Simulation summary

1. free-standing (101) slab of tetragonal (P42/nmc) HfO2 with 6 cation layers, indexed with a = 3.6 Å, b = 3.6 Å, c = 5.2 Å, no adsorbates: r2SCAN+rVV10 (remark: not checked against measurements; the k-mesh can miss a band edge) ionisation energy (mean of both faces) 7.16 eV, electron affinity (mean of both faces) 2.40 eV, computed band gap (counting any surface states) 4.8 eV
2. diamond cubic silicon, substitutional Te impurity, lowest formation energy configuration for each q: DFT-r2SCAN relaxation volume (charge +1, Fermi level at the valence band top) 12.8 Å³, relaxation volume (charge +1, Fermi level at the conduction band bottom) 10.0 Å³, slope of the formation energy with tensile biaxial strain in the (001) plane (charge +1, Fermi level at the valence band top) -98 meV/%, slope of the formation energy with tensile strain under uniaxial stress along [110] (charge +1, Fermi level at the valence band top) -46 meV/%
3. H_O in a-InGaO (In:Ga = 1:2), avg. over sites: DFT-HSE06 (remark: a learned potential made the glass; not checked against measurements; the RPA puts such levels lower in energy; some of its traps are shallow in r2SCAN, and may ionise in a larger cell) transition level below conduction band (+1/-1) -0.55 eV, transition level below conduction band (+1/-1, after any downhill hop at each charge) -0.65 eV
4. extra molybdenum atom in amorphous SiOₓ where x = 1.5, Fermi level in the centre of the gap: PBEsol on r2SCAN geometries (remark: not checked against measurements; the glass is a bond-switching model; no lower charge was tried) most stable charge state 0.00 e
5. fluorinated (111) surface of cubic bixbyite Y2O3, 3.1 F atoms/nm², ligand transfer F* + SiCl2(CH3)2 → Cl* + SiFCl(CH3)2, which hands Cl to a top Y atom (originally bonded to 3 O and 3 F), 1.94 nm² slab cell: r2SCAN+rVV10 Bader charge of the reacting F atom at the transition state -0.90 e, Bader charge of the reacting Si atom at the transition state 2.95 e, Bader charge of the reacting Cl atom at the transition state -0.77 e
6. bare RuAl(110), surface Ru atom (bonded to 6 Al and 4 Ru, and to 2 Br of the adsorbate; 0.3 Å above the adsorbate-free surface's top heavy atom) beside reacted SiBr4 (split into BrSi (on Ru), 2 × Br (on Al and Ru) and Br (on Ru)), coverage 1.00 per nm²: r2SCAN ΔSCF on r2SCAN+rVV10 geometries (remark: its lab check passed, but had no case like this; other products may be lower) core-level Ru 3d5/2 binding-energy shift (relative to the substrate's own line) 0.26 eV, initial-state part of the Ru 3d5/2 shift (relative to the substrate's own line) 0.43 eV, final-state (screening) part of the Ru 3d5/2 shift (relative to the substrate's own line) -0.17 eV
7. a free-standing (001) film of 6 cation layers cut from θ (C2/m) Al2O3, indexed on a 11.8 × 2.9 × 5.6 Å cell, 2×1 cell, with 1 × (O replaced by 2 F) on each face per 34 Å² cell: r2SCAN+rVV10 (remark: not checked against measurements) surface energy (mean of both faces, relative to the crystal and free HF and H2O at 0 K) 1.0 J/m2, energy relative to the bulk α (corundum, R-3c) phase and free HF and H2O at 0 K 254.6 meV per cation, energy of the crystal that it was cut from relative to the bulk α (corundum, R-3c) phase 76.9 meV per cation, energy change from the bare film (per O replaced by 2 F, taking up HF and giving off H2O, negative if favorable) -3.686 eV, magnitude of the difference between its faces' vacuum levels 0.00 eV, change in ionisation energy from the bare film (from the bulk band edge, mean of both faces) 0.44 eV
8. amorphous In-Ga-Zn-O (In:Ga:Zn = 2:1:1), In atom (bonded to 5 O at 2.11 to 2.18 Å), defect-free quenched configuration #4: r2SCAN with semicore states (remark: such values missed their lab check, which had only other elements; a learned potential made the glass) quadrupole coupling C_Q of ¹¹⁵In 300 MHz